Simulation summary

crystal & space group & theory & density of states within about 0.2 eV of the Fermi level [states/eV per atom] & mean Fermi velocity [10⁵ m/s] & spin polarisation near the Fermi level [%] & largest spin moment on one atom [μB] \\
\hline
FeCoPt2 & Pmmm & r2SCAN & 0.616 & 4.535 & -54.84 & 3.246 \\